Calculated properties

r²SCAN+SOC predicts that orthorhombic Rh2Pt in No. 62 has a mean density of states in a window of roughly ±0.4 eV centred on E_F of 1.467 states/eV per atom.
GGA-PBEsol gives cobalt-site manganese in hexagonal Co3N in No. 182 (1 in 18) a mean density of states in a window of roughly ±0.4 eV centred on E_F of 1.226 states/eV per atom, a spin polarization ratio near the Fermi energy of -38.09 %, a net spin magnetization integrated over the cell of 15.88 μB and a largest atomic spin magnetic moment of 2.027 μB.
HSE12s predicts that a neutral Nb vacancy in TiNbWN3 in P-6 (36-atom cell) has a mean density of states in a window of roughly ±0.4 eV centred on E_F of 0.125 states/eV per atom.
optB88-vdW predicts that a neutral indium self-interstitial in cubic Sc6In2N in No. 225 (36-atom cell) has a mean density of states in a window of roughly ±0.4 eV centred on E_F of 0.926 states/eV per atom.
r²SCAN+rVV10 predicts that tetragonal KNa2NiO2 in No. 139 (remark: doubtful: the run may have ended in a false, metastable or unconverged electronic or spin state) has a mean density of states in a window of roughly ±0.4 eV centred on E_F of 0.452 states/eV per atom, a spin polarization ratio near the Fermi energy of -100 % and a largest atomic spin magnetic moment of 0.768 μB.
LDA gives orthorhombic PdPt3Ge2 in No. 26 a mean density of states in a window of roughly ±0.4 eV centred on E_F of 0.209 states/eV per atom.
r²SCAN gives neutral antisite zirconium on the titanium sublattice (site 2 of 2) in monoclinic HfZrTiN3 in No. 10 (24-atom cell) a mean density of states in a window of roughly ±0.4 eV centred on E_F of 0.332 states/eV per atom.
HSEsol gives monoclinic ScPt4In3 in No. 12 (remark: doubtful: the cells may differ in a second way, such as a distortion that only some of them made, so their differences needn't come from the stated change) a mean density of states in a window of roughly ±0.4 eV centred on E_F of 0.289 states/eV per atom.
r²SCAN-L gives Ta substituting for Ti in B11 TiAg in P4/nmm (1 in 16) a mean density of states in a window of roughly ±0.4 eV centred on E_F of 0.635 states/eV per atom.
LDA gives cubic Pt7Al in No. 225 a mean density of states in a window of roughly ±0.4 eV centred on E_F of 0.994 states/eV per atom.
r²SCAN gives cubic Li3BaNb4O12 in No. 204 a mean density of states in a window of roughly ±0.4 eV centred on E_F of 0.141 states/eV per atom.
GGA-PBEsol gives neutral antisite titanium on the molybdenum sublattice (site 4 of 4) in tetragonal TiMo7 in No. 123 (32-atom cell) a mean density of states in a window of roughly ±0.4 eV centred on E_F of 0.593 states/eV per atom.
HSEsol predicts that aluminum-site lead in cubic Cu7Al in No. 225 (1 in 4) has a mean density of states in a window of roughly ±0.4 eV centred on E_F of 0.210 states/eV per atom.
r²SCAN-L predicts that rhombohedral Sc4PdNi3 in No. 166 has a mean density of states in a window of roughly ±0.4 eV centred on E_F of 0.694 states/eV per atom.
GGA-PBEsol gives silicon-site tin in orthorhombic HfWSi in No. 62 (1 in 8) a mean density of states in a window of roughly ±0.4 eV centred on E_F of 0.409 states/eV per atom.
r²SCAN gives a neutral missing vanadium atom (14-fold site) in tetragonal V5B2Ge in No. 140 (32-atom cell) a mean density of states in a window of roughly ±0.4 eV centred on E_F of 0.484 states/eV per atom.
BEEF-vdW predicts that LaNb2Fe9 in C2/m has a mean density of states in a window of roughly ±0.4 eV centred on E_F of 1.115 states/eV per atom, a spin polarization ratio near the Fermi energy of -17.95 % and a largest atomic spin magnetic moment of 2.203 μB.
r²SCAN+rVV10 predicts that platinum-site iron (site 2 of 2) in TiAl3-type VPt3 (1 in 24) has a mean density of states in a window of roughly ±0.4 eV centred on E_F of 0.821 states/eV per atom, a spin polarization ratio near the Fermi energy of 27.85 %, a net spin magnetization integrated over the cell of 12.5 μB and a largest atomic spin magnetic moment of 3.373 μB.
BEEF-vdW predicts that a neutral missing copper atom in cubic CrPt6Cu in No. 225 (32-atom cell) has a mean density of states in a window of roughly ±0.4 eV centred on E_F of 1.174 states/eV per atom, a spin polarization ratio near the Fermi energy of 16.86 % and a largest atomic spin magnetic moment of 2.881 μB.
HISS gives tetragonal Ba4Sr5Ir in No. 139 a mean density of states in a window of roughly ±0.4 eV centred on E_F of 0.886 states/eV per atom.
GGA-PBEsol gives a neutral missing oxygen atom (next to 1 Ti and 2 V) in orthorhombic TiVO4 in No. 30 (24-atom cell) a mean density of states in a window of roughly ±0.4 eV centred on E_F of 0.440 states/eV per atom, a spin polarization ratio near the Fermi energy of 87.48 %, a net spin magnetization integrated over the cell of 6 μB and a largest atomic spin magnetic moment of 1.103 μB.
LDA gives Bi substituting for Al (site 1 of 2) in D022 TaAl3 in I4/mmm (1 in 27) a mean density of states in a window of roughly ±0.4 eV centred on E_F of 0.286 states/eV per atom.
r²SCAN predicts that zinc-site tin (next to 1 Co, 2 Mg and 9 Zn) in triclinic MgCoZn11 in No. 2 (1 in 22) has a mean density of states in a window of roughly ±0.4 eV centred on E_F of 0.320 states/eV per atom.
r²SCAN+rVV10 predicts that indium-site aluminum in orthorhombic Sr5InGe2 in No. 69 (1 in 4) has a mean density of states in a window of roughly ±0.4 eV centred on E_F of 0.722 states/eV per atom.